DFT results

lead zirconate titanate 50/50 (#160), W_i defect by hybrid DFT (HSE06) (remark: a lower state may be missing; a further charge may be stable; this method missed its lab check) -> highest stable charge q 6 e, lowest stable charge state q -2 e
NiAl(110) slab with one B atom substituted at the Ni site 4.2 Å below its Al/Ni-terminated surface by RPBE on rescaled rev-vdW-DF2 geometries (remark: the same calculation in rev-vdW-DF2 missed its lab check on pure metals) -> substitution energy ΔE_sub (B source: BH3 gas minus 3/2 H2, Ni sink: bulk ferromagnetic Ni) 1.96 eV
the reaction CH3NC(CH2)NCH3* → CH3NC(CH2)NCH2* + H* on Ru(10-11) by RPBE//rev-vdW-DF2 (remark: not checked against measurements) -> ΔE of reaction with adsorbates at infinite separation -0.12 eV
bare W(110), reaction [C4H10O3P]H* + HfCp(NMe2)3 → [C4H10O3P]Hf(C5H5)(NMe2)2* + HNMe2 (HfCp(NMe2)3 = (cyclopentadienyl)tris(dimethylamido)hafnium) at a full inhibitor layer of butylphosphonic acid (bound by BuPO3H2 → PC4H10O3* + ½ H2; 5.4 per nm²), 1.48 nm² cell by optB88-vdW//r2SCAN+rVV10 (remark: not checked against measurements; from a constrained structure, not a true saddle) -> transition-state level, with the zero of energy at the separated reactants 5.45 eV, activation barrier relative to the adsorbed state 6.36 eV
N-doped Σ5 (210)[001] symmetric tilt grain boundary in fcc Rh, interstitial, 6.19 solute atoms per nm² by r2SCAN + Landauer transport (remark: this method missed its lab check on pure metals' clean boundaries; may not be converged) -> change in specific resistance relative to the clean grain boundary 0.314 fΩ m², RA product 0.623 fΩ m², mean electron reflection probability 59.5 %, areal Landauer conductance 0.9547 ×10¹⁵ S/m²
Ti(NMe2)4 adsorbed on Ge(100)-(2×1), with one Cl on each dimer atom, coverage 0.78 per nm², reacted: split into TiC6H18N3Cl (with Cl from the surface, unbound) and C2H6N (on Ge), 1 Ti-N bond opened by HSE06-D3//r2SCAN+rVV10 (remark: not checked against measurements; other products may be lower) -> reaction energy for chemisorption from the gas, with reaction at the surface (negative = exothermic) -1.39 eV
gas-phase dissociative ionization e⁻ + AlF3(py) → AlF2(py)⁺ + F + 2 e⁻, py: pyridine by r2SCAN-D4//ωB97X-D3(BJ) (remark: not checked against measurements) -> thermochemical reaction threshold ΔE(0 K) 12.68 eV
hafnium(IV) oxide (#29), C_O defect, on the 4a site with 4 Hf + 3 O neighbours at a mean 2.33 Å by DD-RSH-CAM (remark: this charge state isn't settled) -> nearest-neighbour C–O distance, charge state +1 1.43 angstrom, displacement of C from the lattice site in charge state +1 0.45 angstrom, nearest-neighbour C–Hf distance, charge state -1 2.13 angstrom, displacement of C from the lattice site in charge state -1 0.11 angstrom, nearest-neighbour C–Hf distance, charge state -2 2.08 angstrom, displacement of C from the lattice site in charge state -2 0.06 angstrom
amorphous oxide of In and Zn in the atomic ratio 1:1, O atom (of those within 4 Å) whose 1s level changes most at an O vacancy holding two H (charge 0) by r2SCAN ΔSCF (remark: not checked against measurements; a learned potential made the glass; some sites include a lasting rearrangement of the glass) -> mean shift in O 1s core-electron binding energy (ΔCEBE) across 4 sites, measured from the oxygen average in the defect-free film 0.09 eV, O 1s chemical shift with respect to the average O 1s binding energy in the defect-free film, lowest of 4 sites -0.17 eV, O 1s core-level shift (CLS) from the mean O 1s BE of the defect-free film, maximum across 4 sites 0.42 eV, 1σ width of the O 1s core-level shift (CLS) distribution for 4 sites 0.24 eV
indium gallium zinc oxide (#10), Hf_In–O_i center, Ga and Zn ordered in rows, charge +2, spin 1/2, on the In site with 6 O at a mean 2.19 Å, about Cs symmetry, nucleus: O with 1 Zn at 2.03 Å, 1 Hf at 2.17 Å and 2 In at 2.17 to 2.19 Å, 2.67 Å from the atom with the most spin, mean of 2 alike by r2SCAN on HSE06 geometries (remark: in a test radical the isotropic part was over 25% off the all-electron value) -> Fermi contact hyperfine coupling a_iso of ¹⁷O -5.39 MHz, ¹⁷O anisotropic HFCC A_aniso (A∥ = A_iso + 2A_aniso) -4.11 MHz
polar o-ZrO2 with 6.25% of the cations replaced by K and 4.69% of the O sites left vacant as compensation, stress-free, one quasi-random Zr30K2O61 cell, single domain, axis 1 the long one and 3 along the polarization as counted from fluorite by DFT (PBEsol) (remark: not checked against measurements; a more distorted form of the stress-free polar phase is lower) -> C44 71 GPa, C55 71 GPa, C66 93 GPa
polar orthorhombic (Pca21) HfO2 with Sn on 6.25% of the cation sites, (111) film at +2% biaxial strain, one quasi-random Hf30Sn2O64 cell, single domain, axis 1 the long one and 3 along the polarization as counted from fluorite by r2SCAN+rVV10 -> clamped-ion piezoelectric constant e33 0.58 C/m2, ion-relaxation contribution to e33 -2.54 C/m2, C33 at fixed internal atomic coordinates 438 GPa
wet-etch step in which aqueous F⁻ breaks the Si-O bond of the SiO2 cluster model Si(OH)3-OSiH3, 2 further explicit waters, etchant at 1 mol/L, associative path by r2SCAN-D4/SMD//B3LYP-D4 (remark: this method missed its lab check) -> Gibbs energy of activation at 25 °C taken as the largest increase from the reactants or any preceding minimum 45.9 kJ mol⁻¹, log10 of the per-bond transition state theory rate in s⁻¹ at 25 °C in 1 M etchant 4.8
orthorhombic tritantalum pentanitride, Mo_Ta defect, on the 8f site with 6 N neighbours at a mean 2.09 Å by r2SCAN with HSE06 band edges (remark: a charge may not be stable; such peaks were too low in GaN) -> peak emission energy E_em for hole capture at charge 0 (if radiative) 1.31 eV
H2S adsorbed on bare tetragonal SrTiO3(001), SrO-ended, coverage 0.83 per nm², reacted: split into SH (on Sr) and H (on O), 1 S-H bond opened by rev-vdW-DF2//r2SCAN+rVV10 (remark: not checked against measurements; the real surface's reconstruction is left out; other products may be lower) -> reaction energy for chemisorption from the gas, with reaction at the surface (negative = exothermic) -1.76 eV
Al(N(CH3)2)(EtCp) adsorbed on Al/Co-terminated CoAl(110) by rev-vdW-DF2 -> shortest adsorbate-to-substrate Al–Co bond distance 2.39 angstrom, shortest bond from adsorbate Al to surface Al 2.54 angstrom, shortest adsorbate-to-substrate C–Co bond distance 2.06 angstrom, shortest adsorbate-to-substrate C–Al bond distance 2.31 angstrom, longest intra-adsorbate C-C bond length 1.53 angstrom, length of the Al–C bond in the adsorbed state 2.20 angstrom
amorphous In-Ga-Zn oxide (In:Ga:Zn = 5:1:3), O atom (bonded to 3 In; 2.72 Å from the defect) at interstitial H (charge -1; as a hydroxyl; nearest metals Zn at 2.6 Å, In at 2.6 Å, Zn at 3.0 Å, In at 3.0 Å and In at 3.2 Å) by DFT (r2SCAN) (remark: such values missed their lab check; a learned potential made the glass; it may ionize in a larger cell; metals trap two of the electrons, and in HSE06 such forms are almost never as stable as charge +1; includes a lasting rearrangement of the glass) -> ¹⁷O quadrupole coupling C_Q (eQV_zz/h) 4.68 MHz, asymmetry parameter of the nuclear quadrupole interaction 0.29
gas-phase reaction NbO(OH)3 → NbO(OH)2 + OH by ωB97M-V//PBE0-D3(BJ) (remark: not checked against measurements) -> enthalpy of bond dissociation at 298 K 495.6 kJ mol⁻¹, Gibbs free energy of reaction at 298 K and 1 bar 445 kJ mol⁻¹, Gibbs free energy of reaction at 500 K and 1 bar 411 kJ mol⁻¹, Gibbs free energy of reaction at 700 K and 1 bar 378 kJ mol⁻¹
zirconium(III) nitride (#225), solute Li atoms, rich limits set by the pure elements or spontaneous vacancies, ignoring other compounds by optB86b-vdW on r2SCAN geometries (remark: the same calculation in r2SCAN missed its lab check) -> equilibrium activation energy Q for diffusion via Zr vacancies in the Zr-rich limit, measured from its lowest-energy site 6.24 eV, equilibrium activation energy for diffusion by the Zr vacancy mechanism, relative to its most stable site (N-rich limit) 3.42 eV
HfO2:Zr in the polar orthorhombic phase at 25% cation substitution, the dopants filling adjacent (100) cation planes in turn, stress-free, Hf24Zr8O64 cell, single domain, axis 1 the long one and 3 along the polarization as counted from fluorite by r2SCAN+rVV10 (remark: not checked against measurements) -> d33 -2.2 pm/V, d31 -2.4 pm/V, d32 -2.1 pm/V, d15 -2.4 pm/V, d24 6.8 pm/V, clamped-film piezoelectric coefficient d33,f along c -3.67 pm/V
Li2PdIn (F-43m), r2SCAN structure by DFT (PBEsol) -> Fermi velocity averaged over the Fermi surface 9.37 ×10⁵ m/s
pristine wurtzite ZnO(10-10), reaction ZnCl2(NH3)* + NH3(g) → ZnCl2(NH3)2* at a top Zn atom (originally bonded to 3 O), 1.34 nm² cell by r2SCAN+rVV10 (remark: not checked against measurements; a state may be metastable) -> ΔE_uptake of the ligand -1.30 eV
rhombohedral lanthanum aluminium oxide, V_O–H_i center, charge +1, C2 symmetry, local vibrational mode: the 2nd highest of 3 by DFT (r2SCAN) (remark: the H fills the vacancy) -> wave number within the harmonic approximation 1008 1/cm, harmonic vibrational frequency (80-site supercell, single k-point) 1008 1/cm
amorphous Al2O3 surface at a coverage of 7.2 OH per nm², N atom (in C10H31N5Ta; bonded to H, 2 C and Ta; donating an H bond to O) of reacted Ta(NMe2)5 (turned into C10H31N5Ta (with H from the slab, on O)), coverage 0.45 per nm² by HSE06 ΔSCF on r2SCAN+rVV10 geometries (remark: not checked against measurements; one small patch, and a learned potential made the glass; the surface is metastable, as it has a lower form; other products may be lower) -> core-level N 1s binding-energy shift (relative to N bonded to 2 C and Ta in gaseous Ta(NMe2)5, the mean over its unlike such atoms) 1.70 eV